First-principles data

Within PBEsol, Ti2CoPd [P4/mmm] is found to have a minimum optical phonon frequency ω_min at the Γ point (imaginary modes negative) of 101.2 cm⁻¹.

Within PBEsol+DMFT, a copper-for-germanium substitution (CuGe) in β-germanium(IV) nitride [P6_3/m] (substituted fraction x = 1/18) is found to have a highest long-lived on-site d-electron moment in the paramagnetic (PM) phase of 0.057 μB and a maximum short-time (τ = 0) d-shell moment of 0.444 μB.